In₂CdSiO₆ (#148); DFT (PBEsol); conduction-band effective mass: 0.20 m_0